Calculations on the reaction SnH4(g) → SnH3* + H* (dissociative adsorption) at the two atoms of one dimer (bare Si and bare Si) on otherwise Cl-covered Si(001)-2×1 (2.36 nm² cell) with rev-vdW-DF2//r2SCAN+rVV10 (remark: not checked against measurements) yield an adsorption energy before reaction (negative if bound) of -0.86 eV and a reaction energy (from the separated reactants to the product) of -2.52 eV.